DFT results

Formula  Space group  Functional  c<sub>V</sub>(298 K) [J/(g K)]
Cs<sub>2</sub>S (cesium sulfide)  Pnma, orthorhombic  r²SCAN+rVV10  0.247